The (11-20) surface of SrFCl (space group P63/mmc) (8.2 Å film) was studied in HSE06@PBE, where its theoretical lowest direct band-gap energy E_dir equals 6.814 eV.

Within HSE, a (10-10) film of GaAl5N6 (approximately 9 Å in thickness, {11-20}-oriented in the parent hexagonal frame, scandium in place of the outermost aluminum) is found to have a theoretical lowest direct band-gap energy E_dir of 2.923 eV.

Within GGA-PBEsol, V_N⁰ in Nb3CN2 (space group P-6m2) (24-atom supercell, referenced to the pure elements) is found to have a formation energy of 4.15 eV.

A sheet of VNbSe4 (space group P2/m) (1L) was studied in vdW-DF-cx (remark: doubtful: the k-mesh, or the interpolation on it, may be too coarse), where its near-Fermi-level density of states (DOS, window half-width ≈ 0.2 eV) equals 0.493 states/eV per atom and its spin polarization near the Fermi level equals 1.26 %.

V_Sn⁰ in PbSnSTe (space group R3m) (28-atom supercell) was studied in GGA-PBE, where its theoretical widest gap in the density of states around E_F equals 0.509 eV and its theoretical HOMO-LUMO gap equals 0.000 eV.

Within r²SCAN, the (100) Li2CaSiO4 surface (space group I-42m) (slab thickness = 10.0 Å) is found to have a surface energy σ of 1.15 J m-2.

Within DFT-LDA, a neutral Nb vacancy in HfNbN2 (space group P-3m1) (32-atom cell) is found to have an avg. 1NN radial relaxation around the defect (+ outward, − inward) of 0.073 Å and a displacement d_max of the most displaced host atom of 0.087 Å.

Within PBE+D3(BJ), Sb_Ta in TaMoS2Se2 (space group P3m1) (1 out of 4) is found to have a near-Fermi-level density of states (DOS, window half-width ≈ 0.4 eV) of 0.249 states/eV per atom.

the (010) brookite TiO2 surface (slab thickness = 13.9 Å) was studied in GGA-PBE, where its VBM depth below vacuum equals 7.74 eV. In the lab, TiO2 (anatase, I41/amd) shows an ionisation energy of 7.3 eV (valence band maximum relative to vacuum).

the (11-20) Cd2PCl surface (space group P3m1) (slab thickness = 4.3 Å) was studied in GGA-PBE, where its theoretical lowest direct band-gap energy E_dir equals 2.444 eV.

MgZnGeO4 (space group Imma) was studied in GGA-PBE, where its CBM effective mass equals 0.26 m_e.

Within SevenNet-0 (machine-learned potential), Hf3Ta2WN6 (space group P-6) is found to have a compression modulus of 252 GPa.

Na2Ga3 (space group I4/mmm) was studied in r²SCAN, where its atomic volume equals 23.0 A^3/atom.

the (010) WP2 surface (space group Cmc21) (slab thickness = 22.3 Å) was studied in BLYP, where its workfunction equals 4.60 eV.

Ti2NbVO8 (space group Cmm2) was studied in GGA-PBEsol, where its D_calc equals 4.811 g/cm³, its mean nearest-neighbour (NN) spacing equals 1.949 Å, its lattice parameter a equals 6.530 Å, its b-axis lattice constant equals 6.562 Å, its lattice parameter c equals 5.922 Å and its V–neighbour distance averaged over the 6 closest atoms equals 1.960 Å.

The (110) surface of Heusler FeCo2Ge (space group Fm-3m) (8.0 Å film) was studied in SevenNet-0 (machine-learned potential), where its surface energy σ equals 1.69 J m-2.

Within GGA-PBEsol, Ag2Ga2SeS3 (space group C2) is found to have an atomic volume of 21.7 A^3/atom.

Within PBE+D3(BJ), the (100) beta-Ga2O3 surface (slab thickness = 11.8 Å) (remark: doubtful: it includes the strain energy of another functional's geometry) is found to have a surface energy σ of 0.78 J m-2.

the (001) rutile-type MgF2 surface (slab thickness = 10.8 Å) was studied in GGA-PBE, where its EA equals 1.86 eV.

Within PET-OMAD-S (machine-learned potential), NaLiAg6I8 (space group F-43m) is found to have a formation energy of -0.55 eV/atom.

Within HSE, the (11-20) InGaAlSb3 surface (space group P3m1) (slab thickness = 8.9 Å) is found to have an EA of 3.78 eV.

Within r²SCAN, Cd_In in InAl3AsSb3 (space group R3m) (1 out of 4) is found to have a lattice parameter a of 4.321 Å, a lattice parameter c of 43.03 Å, an average distance from the impurity site to the 4 nearest atoms of 2.756 Å and a relative change in volume per atom of -0.536 %.

The (100) surface of In2AlAs3 (space group Imm2) (6.3 Å film) was studied in DFT-LDA (remark: doubtful: it includes the strain energy of another functional's geometry), where its surface energy σ equals 0.76 J m-2.

Within GGA-PBEsol, Al2In6Sb7As (space group Cm) is found to have an In–neighbour distance averaged over the 4 closest atoms of 2.795 Å and an Al–neighbour distance averaged over the 4 closest atoms of 2.660 Å.